Calculated properties

Q: What does optB88-vdW//rev-vdW-DF2 give for SiCl<sub>3</sub>_ad on the Si termination of tetragonal MoSi<sub>2</sub>(112) already bearing F adatoms at an areal density of 16.9 nm⁻² (1.24 nm² cell) (remark: the same calculation in rev-vdW-DF2 missed its lab check on clean surfaces; the surface itself rearranges; the layer rearranges into a higher form than its reference, and a lower one may exist; an adsorbed state may be short-lived; may include a further rebuilding of the surface)?
A: The ΔΔE_ads vs. clean surface (positive = weaker binding) is 1.80 eV.

Task: estimate the PBE0-D3(BJ)/SMD//B3LYP-D4 result for the aqueous reaction NH3 + GeH2(GeH3)2 → H2 + GeH(NH2)(GeH3)2 (undissociated molecules at 1 mol/L in pure water, no explicit solvent) (remark: checked against only a few measurements).
Answer: Gibbs free energy change for the reaction at 25 °C 36.5 kJ/mol

Q: What does PBEsol on HSE06 geometries give for the H-Cl pair (H<sub>i</sub>–Cl<sub>O</sub>) in corundum (Al<sub>2</sub>O<sub>3</sub>) (charge +1, spin 1/2, about C1 symmetry, nucleus: Al with 5 O at 1.78 to 2.04 Å, 1 H at 1.83 Å and 1 Cl at 2.26 Å, 1.83 Å from the atom with the most spin) (remark: this charge is never the stable one; the isotropic part lacks core polarization)?
A: The isotropic hyperfine parameter a for ²⁷Al is -9.60 MHz and the ²⁷Al anisotropic hyperfine constant b (A∥ = a + 2b) is 5.80 MHz.

Q: What does HISS give for interstitial molecular O<sub>2</sub> in amorphous indium zinc oxide (In:Zn = 1:2) (at a site beside a void where it rests at charge 0 as a triplet O2 molecule, with O bonded to Zn at 2.17 Å, Zn at 2.43 Å, and O bonded to no metal) (remark: a learned potential made the glass; not checked against measurements, and a related check on crystals missed; one site in one model)?
A: The effective electron–electron correlation energy U is 0.96 eV.

Q: What does r2SCAN+rVV10 give for the reaction Si-N + HF → Si-F + H-N of one molecule with one Si-N bond in amorphous Si4O5N2 (at one 1.73 Å bond picked as typical, with the attacked Si bonded to 2 O and 2 N, and the leaving N to 3 Si at angles of 131° and 131° to the bond, before the molecule comes) (remark: a learned potential made the glass)?
A: The partial charge of the attacked silicon from Bader analysis is 3.19 e and the partial charge (Bader) on the leaving N is -2.29 e.

Q: What does DD-r2SCAN give for F on O's site in HfO2 (Pca21) (on the O site with 3 Hf neighbours at a mean 2.10 Å, net spin 1 μB at charge 0 and 0 μB at charge -1, in a metastable form at charge 0) (remark: one charge is never the lowest (negative U))?
A: The (0/−) thermodynamic transition level above the valence band edge is 5.87 eV and the (0/−) thermodynamic transition level below the conduction band edge is 1.01 eV.

Q: What does ωB97M-V//ωB97X-D3(BJ) give for the gas-phase dissociation Ru(allyl)Br(CO)3⁺ → Ru(allyl)(CO)3⁺ + Br (remark: not checked against measurements)?
A: The ΔE<sub>diss</sub>(0 K) is 1.32 eV.

Q: What does ωB97M-V/SMD//B3LYP-D4 with 12 explicit outer waters and a learned potential's vibrations give for the aqueous conversion of [Zn(C7H6N2)(OH)(H2O)2]⁺ (tetrahedral, singlet, ligand bound by 1 ring N, protonated at ring N) to [Zn(C7H6N2)(OH)(H2O)3]⁺ (trigonal bipyramidal, singlet, ligand bound by 1 ring N, protonated at ring N) (balanced by liquid water; ligand, in any protonation state: benzimidazole) (remark: not checked against measurements; unsure by about 10 kJ/mol)?
A: The standard Gibbs energy change (ΔG°, 25 °C) is 2.0 kJ/mol.